- CdSnO3 (Pnma): r²SCAN+D3(BJ) (remark: doubtful: it includes the strain energy of another functional's geometry) E − E(R32) -45.07 meV atom⁻¹
- KBe2BO3F2 (R32), C2 starting geometry: SevenNet-0 (machine-learned potential) E − E(R32) 0.030 meV atom⁻¹
- ilmenite-type ZnSnO3 (R-3): MACE-MPA-0 (machine-learned potential) E − E(R32) -7.20 meV atom⁻¹
- SnO2 (P6222): PBE+D3(BJ) E − E(R32) 7.22 meV atom⁻¹
- Ag3SI (Pm-3m): PET-OMAD-S+D3(BJ) (machine-learned potential) E − E(R32) 47.50 meV atom⁻¹